Simulation summary

OH-terminated α-cristobalite SiO2(101) with 4.9 OH nm⁻² as single silanols, reaction O-SiH2(NHtBu)* + N2O → O-SiH(NHtBu)(OH)* + N2 (oxidant's insertion; following O-H* + SiH2(NHtBu)2 → O-SiH2(NHtBu)* + tBuNH2; the grafted Si is bonded to one O of the surface), A_cell = 1.63 nm²
functional: r2SCAN+rVV10
pre-reaction HOMO level of the slab relative to E_vac: -6.45 eV
vacuum-referenced LUMO level of the slab prior to the reaction: -1.18 eV
outward dipole change Δμ per cell (TS − initial surface): 0.06 e Å
net Hirshfeld charge on the reacting Si centre at the saddle point: 0.43 e